According to r2SCAN, the (100) tetragonal Mn5B3 surface (#140) (remark: on the MnB side of (100), O next to Mn, H to B) has a barrier to splitting adsorbed H2O in r2SCAN of 0.38 eV and a transition-state energy for splitting H2O in r2SCAN of -0.437 eV. According to r2SCAN+rVV10, the (331) cubic Fe2IrGa surface (#216) has a surface energy of 2.31 J/m². At the r2SCAN+rVV10 level, cubic InAl3As4 (#215) shows a magnetic moment of 0.00 μB per atom. At the r2SCAN+rVV10 level, a neutral vacancy on the N sublattice (VN) in orthorhombic CaSnN2 (#33) (nitrogen chemical potential at its upper limit) shows a formation energy of 1.77 eV.